NaLiSeO4 (I-4, #82), N on the O site, 25% N; GW (G0W0 from HSE06); calculated width of the largest electronic gap close to E_F 4.865 eV; calculated electronic gap between occupied and empty levels 4.865 eV
Sn3Ge2SiN8 (Cm), neutral Si-on-Sn antisite (4-fold site), 28-atom cell; HSE; calculated width of the largest electronic gap close to E_F 1.802 eV; calculated electronic gap between occupied and empty levels 1.802 eV
wolframite-type InVO4, Bi on the In site, 1 in 4; RS-DDH; calculated width of the largest electronic gap close to E_F 2.631 eV; calculated electronic gap between occupied and empty levels 2.631 eV
Cd3ZnSe3Te (Pm, #6), neutral Zn-on-Cd antisite (site 1 of 3), 32-atom cell; HSE; calculated width of the largest electronic gap close to E_F 1.504 eV; calculated electronic gap between occupied and empty levels 1.504 eV